Formula & Symmetry & Case & Functional & Remark & Result \\
\hline
tetragonal PdNiSi & P4$_{2}$/mmc & - & DFT-PBEsol & without LO-TO splitting & top optical phonon 409 cm⁻¹ \\
orthorhombic V$_{5}$In & Cmmm & on the lattice of V5Al & DFT-r2SCAN & - & electron-phonon coupling constant λ 0.507; electrons' mean free path at 300 K 3.050 nm \\